trigonal Ta2N (No. 162), In solute, element-rich limits at μ_i = μ_i(pure element) or where a vacancy formation energy reaches zero, other compounds neglected / optB86b-vdW on r2SCAN geometries (remark: not checked against measurements) / equilibrium activation energy of diffusion as an interstitial, from its most stable site (Ta-rich): 7.00 eV / equilibrium activation energy of diffusion as an interstitial, from its most stable site (N-rich): 8.55 eV